Simulation summary

formula  space group  case  method  ΔE vs. the undeformed cell [meV atom⁻¹]  mean in-plane stress σ∥ (positive = tensile) [GPa]
ZrAuCu4  F-43m  +0.8% biaxial strain in the (111) plane  PET-MAD-S 1.6 (machine-learned potential)  1.376  1.986